## Ge hopping along O-Si⁴⁺-O in amorphous SiO2, model A (around 79: Si-O-Si 137° and 138°)
HSE06 (VASP, on relaxed structures, arrangements: 2, force limit: 0.045, test path: True) results
E_mig: 0.92 eV

## oxygen jump along the Si(IV)–O–Si(IV) linkage in a-SiO2 model A (across no. 1, θ(Si–O–Si) = 119°)
HSE06 (VASP, on relaxed structures, cutoff ev: 650, fock grid: Normal, force limit: 0.02) results
E_mig: 1.33 eV

## Si jump Si²⁺ → O → Si³⁺ in Si(110)/SiO2 interface model D (across no. 12, Si-O-Si bond angle of 134°, strain ε = -0.1%)
HSE06 (CP2K, on a learned potential's structure, auxiliary basis: admm-tz2p) results
E_mig: 1.23 eV

## Si¹⁺–Si¹⁺–O migration pathway of B in Si(110)/SiO2 interface model A (entry 29, r_Si–Si = 2.38 Å, θ_Si–O–Si = 143°)
HSE06 (VASP, on relaxed structures, force limit: 0.028) results
E_mig: 1.27 eV